When neutral H_{i} in SiC7 in P-42m, No. 111 (under +0.8% of biaxial strain in the (001) plane, 32-atom cell) is calculated with PW91, the net spin magnetic moment per cell is 1 μB and the max. atomic spin moment m_s is 0.368 μB.